Task: estimate the r2SCAN+rVV10 result for C8H8K2O8Zn (C2/c) (remark: without LO-TO splitting).
Answer: top optical phonon 3089 cm-1